First-principles data

| Crystal | Space group | System | Theory | Remark | Result |
|---|---|---|---|---|---|
| H-terminated Ge(100)-(2×1) (one H per dimer atom) | - | O atom (in Cl2MoO2; bonded to Mo) of reacted MoO2Cl2 (inserted into a surface Ge-Ge bond), 0.78 nm⁻² coverage | HSE06 ΔSCF on r2SCAN+rVV10 geometries | not checked against measurements; other products may be lower; less sure, as electrons probably drifted into a level that the hole pulls down | O 1s BE shift (reference: O attached to Mo in MoO$_2$Cl$_2$ vapor) -2.91 eV |
| amorphous phase of In-Ga-Zn-O with 1:1:2 cation stoichiometry | - | O atom (neighbours Zn at 1.96 Å (which has 4 O), In at 2.03 Å (4 O), In at 2.07 Å (5 O)), pristine, quenched model 8 | HSE06 ΔSCF on r2SCAN geometries | not checked against measurements; a learned potential made the glass | O 1s core-level shift (CLS) from the mean O binding energy in the pristine film -0.29 eV |
| silanol-terminated SiO$_2$ (α-cristobalite, (101) face) with 4.9 single ≡Si–OH sites per nm² | - | O atom (in C13H17O4Zr; bonded to C and O; accepting an H bond from O; one of 2 alike) of the adsorbed product of the step O-Zr(MeCp)2(OMe)* + O3 → O-Zr(MeCp)(OMe)(MeCpO3)* (earlier: Zr(MeCp)2Me(OMe) binds at O-H and loses Me as CH4), 0.61 nm⁻² coverage | HSE06 ΔSCF on r2SCAN+rVV10 geometries | not checked against measurements; the product may have lower forms; less sure, as electrons probably drifted into a level that the hole pulls down | O 1s binding energy shift relative to O bonded to O in gas-phase O$_3$ -2.22 eV |
| amorphous phase of In-Ga-Zn-O with 2:1:3 cation stoichiometry | - | O atom (neighbours Zn at 1.98 Å (which has 4 O), In at 2.08 Å (5 O), Zn at 2.28 Å (5 O), In at 2.30 Å (5 O); 2.66 Å from the defect) at interstitial H (charge -1; as H on metal; nearest metals Zn at 1.6 Å, In at 1.9 Å, In at 3.1 Å, In at 3.3 Å and Zn at 3.5 Å) | HSE06 ΔSCF on r2SCAN geometries | not checked against measurements; a learned potential made the glass; usually not the lowest form at this charge; without the cell's charged background, about 0.2 eV higher per unit of positive charge | O 1s core-level shift (CLS) from the mean O binding energy in the pristine film -0.57 eV |
| amorphous HfO2 on amorphous SiO2 | - | O atom (bonded to 1 Si at 1.61 Å and 1 Hf at 1.99 Å with an angle of 133°; 3.3 Å from the defect's centre; 0.7 Å into the amorphous SiO2 from the interface) at interstitial H (charge -1; 2.3 Å into the amorphous SiO2 from the interface) in a stack | PBEsol ΔSCF on HSE06 geometries | atoms' shifts narrowly missed their lab check; one small model of the interface; includes this model's interface dipole | ΔBE(O 1s) vs. the interior mean of defect-free amorphous HfO$_2$ -0.36 eV; initial-state contribution to the O 1s core-level shift relative to the mean line position inside defect-free amorphous HfO$_2$ -1.09 eV; ΔBE(O 1s), final-state component, w.r.t. avg. BE inside defect-free a-HfO$_2$ 0.73 eV |
| rutile GeO2 | P42/mnm | F on O's site next to Ga on Ge's site, charge 0, atom: O with 2 Ge at 1.86 Å and 1 Ga at 1.93 Å, 1.9 Å from the defect | PBEsol ΔSCF on r2SCAN geometries | such values missed their lab check | ΔE$_B$(O 1s) relative to the perfect crystal -0.39 eV |
| amorphous phase of In-Ga-Zn-O with 10:1:1 cation stoichiometry | - | O atom (neighbours Ga at 1.84 Å (which has 4 O), Zn at 1.87 Å (4 O), In at 2.12 Å (5 O); 3.91 Å from the defect) at an O vacancy holding one H (charge -1; as H on metal; the missing O was bonded to 2 In and 1 Ga; nearest metals In at 1.6 Å, In at 2.1 Å, Ga at 2.4 Å, Zn at 3.6 Å and In at 3.9 Å) | LAK ΔSCF on r2SCAN geometries | not checked against measurements; a learned potential made the glass; it may ionize in a larger cell; metals trap two of the electrons, and in HSE06 such forms are almost never as stable as charge +1; without the cell's charged background, about 0.2 eV higher per unit of positive charge | O 1s core-level shift (CLS) from the mean O binding energy in the pristine film 0.03 eV |
| amorphous Ga-Zn mixed oxide with a molar Ga-to-Zn ratio of 1:5 | - | O atom (neighbours Zn at 1.89 Å (which has 4 O), Ga at 1.90 Å (5 O), Zn at 1.94 Å (4 O); 3.5 Å from the defect) at an O vacancy (charge 0; the missing O was bonded to 1 Ga and 3 Zn; nearest metals Zn at 1.6 Å, Ga at 1.6 Å, Zn at 2.4 Å, Zn at 2.4 Å and Ga at 3.2 Å) | LAK ΔSCF on r2SCAN geometries | not checked against measurements; a learned potential made the glass | O 1s core-level shift (CLS) from the mean O binding energy in the pristine film -0.45 eV |